First-principles data

| compound | symmetry | system | functional | remark | result |
|---|---|---|---|---|---|
| Si | Fd-3m | interstitial Mo at the perfect screw dislocation, Burgers vector 1/2⟨110⟩, line along ⟨110⟩, core structure: glide set, reconstructed with a double period, one defect per 15.4 Å of line | HSE06 on r2SCAN geometries | the same calculation in r2SCAN missed its lab check | segregation energy to the dislocation for charge state 0, sign chosen so that positive means attraction 0.73 eV |
| sublimation Al2(C4H11OSi)2(CH2SiMe3)4(s) → Al2(C4H11OSi)2(CH2SiMe3)4(g) (C4H11OSi has SMILES C[Si](C)(C)C[O-], CH2SiMe3 has SMILES C[Si](C)(C)[CH2-]) | - | hypothetical molecular crystal built by substitution into the Ga analogue's structure, P-1, 2 f.u. per primitive cell | PBE0-D4//rev-vdW-DF2 | the same calculation in rev-vdW-DF2 missed its lab check on differences between like compounds | energy of sublimation in the static-lattice approximation 146.2 kJ mol⁻¹; enthalpy change on sublimation at 298 K 142.8 kJ mol⁻¹; ΔE_disp (D4 part of the static sublimation energy) 176.4 kJ mol⁻¹ |